Calculated properties

With PBEsol, we obtain for CdPbSSe (P3m1) a formation energy of -0.5 eV per atom. With LDA, we obtain for MoHf2Si6 (I4/mmm) a formation energy of -0.5 eV per atom. With r2SCAN, we obtain for ScNbO4 (scandium niobate) (P-4m2) (remark: doubtful: it includes the strain energy of another functional's geometry) a formation energy of -3.3 eV per atom. With optB88-vdW, we obtain for PtTiSSe3 (P3m1) (remark: doubtful: it includes the strain energy of another functional's geometry) a formation energy of -0.8 eV per atom. Calculations on Co8BN (P-42m) with PET-OMat-S (machine-learned potential) yield a formation energy of 0.4 eV per atom. With MACE-MPA-0 (machine-learned potential), we obtain for Ir2TiTa (P4/mmm) a formation energy of -0.7 eV per atom. Calculations on BiCd2AsTe6 (P31m) with PET-OMat-S (machine-learned potential) yield a formation energy of -0.1 eV per atom. Calculations on Ni2PtZrSi4 (Pm) with PBEsol yield a formation energy of -0.5 eV per atom. With PBEsol, we obtain for ordered Hf0.5Zr0.5N (P-6m2) a formation energy of -1.9 eV per atom. Calculations on ZrHfBiLiO6 (I-4) with SevenNet-l3i5 (machine-learned potential) yield a formation energy of -2.5 eV per atom. When InSe (phase not stated) is measured, the formation enthalpy is -120 kJ/mol. Calculations on beta-InSe (P63/mmc) with PBEsol+D3(BJ) yield a formation energy of -0.4 eV per atom. Calculations on SnZr2HfS8 (I-4) with PBEsol yield a formation energy of -1.2 eV per atom. With PBEsol, we obtain for Pb7Se6Te (C2/m) a formation energy of -0.5 eV per atom. Measurements on NbN (hexagonal) find a formation enthalpy of -56.8 kcal/mol. With r2SCAN, we obtain for zinc-blende niobium mononitride (F-43m) (remark: doubtful: it includes the strain energy of another functional's geometry) a formation energy of -0.9 eV per atom. Calculations on Sn2Sb2Te5 (R3m) with r²SCAN+rVV10 yield a formation energy of -0.2 eV per atom. With PBE, we obtain for P2TaNbO8 (Pm) a formation energy of -2.0 eV per atom. Calculations on Pb3CdSeTe3 (Pmmm) with PET-OMat-S (machine-learned potential) yield a formation energy of -0.4 eV per atom. Calculations on AgCsO (I4/mmm) (initial symmetry I4/m) with revPBE (remark: doubtful: it includes the strain energy of another functional's geometry) yield a formation energy of -0.7 eV per atom. With MACE-MPA-0 (machine-learned potential), we obtain for NbPb2YO6 (Amm2) a formation energy of -2.4 eV per atom. With LDA, we obtain for AlRuLa2O6 (Fm-3m) a formation energy of -3.0 eV per atom. Calculations on BiMgScSb (P4/nmm) with PBE yield a formation energy of -0.4 eV per atom. With AM05, we obtain for CoPtB2 (I-4m2) (remark: doubtful: it includes the strain energy of another functional's geometry) a formation energy of -0.1 eV per atom. Calculations on SiTa (P63/mmc) with SevenNet-l3i5 (machine-learned potential) (remark: doubtful: it relaxed to a cell whose proportions differ from the given one's by over 8%) yield a formation energy of -0.4 eV per atom. Calculations on B2NP (P-6m2) with LDA yield a formation energy of 0.1 eV per atom. With PBE, we obtain for BaPbTi2O6 (Fm-3m) (remark: doubtful: it includes the strain energy of another functional's geometry) a formation energy of -2.7 eV per atom. Calculations on Ba2AlTaO6 (Fm-3m) (started as R-3) with MACE-MPA-0 (machine-learned potential) yield a formation energy of -3.1 eV per atom. With PBE, we obtain for Tm2LaCo4Si4 (Immm) a formation energy of -0.7 eV per atom. Calculations on ordered Ga0.25Al0.75N (Pm) (Pm-ordered, unlike-pair fraction 33%) with WC (remark: doubtful: it includes the strain energy of another functional's geometry) yield a formation energy of -1.2 eV per atom. Calculations on Bi2Pb2O5 (P21/c) with WC (remark: doubtful: it includes the strain energy of another functional's geometry) yield a formation energy of -1.1 eV per atom. Calculations on ordered HfSi0.75Ge0.25 (P2/m) with PET-MAD-S 1.6 (machine-learned potential) yield a formation energy of -0.5 eV per atom. Calculations on SnSi2GeO8 (P-4m2) with LDA yield a formation energy of -2.2 eV per atom. With LDA, we obtain for Mo5TiN6 (P-3m1) (remark: doubtful: it includes the strain energy of another functional's geometry) a formation energy of -0.8 eV per atom.